Computed values

Q: What does optB88-vdW give for a neutral Te antisite on the Hg site in Cd2HgTe3 (space group P-4m2, #115) (vs. pure elements, 24 atoms/cell) (remark: doubtful: it includes the strain energy of another functional's geometry)?
A: The defect formation energy is 1.55 eV.

Task: estimate the r2SCAN+rVV10 result for a neutral In-on-Sb antisite (next to 2 Ga and 2 In) in InGaAsSb (space group Cm) (36-atom cell, from the pure elements).
Answer: defect formation energy 1.32 eV